DFT-r2SCAN run on Al2Pt3Sc [P63/mmc] finished: reflectance (450 nm) = 43 %, reflectance (550 nm) = 41 %, reflectance (633 nm) = 46 %, reflectance (650 nm) = 47 %
DFT-r2SCAN run on Pd3SbSr3 [Cmcm] finished: formation energy = -0.75 eV/atom
r2SCAN+U run on MgFeO3 [R-3] finished: bulk over shear modulus = 1.92, longitudinal sound speed = 8.11 km/s, transverse sound speed = 4.50 km/s, mean sound speed = 5.01 km/s, Debye temperature = 693 K, minimum lattice thermal conductivity = 2.1 W/(m K)
DFT-r2SCAN run on AuPt2Zr [I4/mmm] finished: calculated band gap = 0.00 eV